First-principles data

| Compound | Space group | Case | Theory | Bulk modulus [GPa] |
|---|---|---|---|---|
| Pd2AuSn6 | Immm | - | r2SCAN | 85 |
| Cu3Co4O12 | Im-3 | - | PBE | 157 |
| MoAs2 | C2/m | - | r2SCAN | 150 |
| ScAgSn | F-43m | no spin | r2SCAN | 85 |
| Ac2Al2VO7Br | P4bm | - | r2SCAN+U | 111 |
| SmCoO3 | Pnma | - | PBE | 187 |
| Cs2Al2Sn3O10 | C2/m | - | r2SCAN | 129 |
| Li2ClF | P4/mmm | - | r2SCAN | 45 |